First-principles data

compound, system, functional, remark, C 1s core-electron binding energy shift (ΔCEBE) from C attached to 3 H and one N in gaseous (Me2N)3SiH [eV], initial-state contribution to the C 1s core-level shift relative to C bonded to 3 H and N in gas-phase SiH(NMe2)3 [eV], final-state (screening) part of the C 1s shift (relative to C bonded to 3 H and N in gaseous SiH(NMe2)3) [eV]
α-cristobalite SiO₂(101) surface with 4.9 single silanol groups per nm², "C atom (in a molecule with no bond to the surface; bonded to 3 H and N; one of 6 alike) of intact adsorbed SiH(NMe2)3, surface coverage 0.61 nm⁻²", r²SCAN ΔSCF on r²SCAN+rVV10 geometries, not checked against measurements, -0.25, 0.45, -0.70